Computed values

## Pd (Fm-3m)
PBE results
elastic tensor component C44: 69.81 GPa
isotropic Poisson ratio (VRH): 0.381
longitudinal sound velocity vl (polycrystalline): 4.407 km/s
transverse acoustic velocity vT in polycrystalline form: 1.934 km/s
Debye temperature ΘD from the average sound velocity: 262.0 K
expt.: C44 = 71.6 GPa (fcc), Poisson's ratio = 0.38, longitudinal speed of sound = 4540 m/s (fcc, 293 K), transverse speed of sound = 1900 m/s (fcc), Debye temperature = 275 K

## MoW3 (Fm-3m), +2% biaxial strain in the (001) plane
optB88-vdW results
elastic strain energy: 20.74 meV per atom
avg. in-plane stress (+ = tension): 10.14 GPa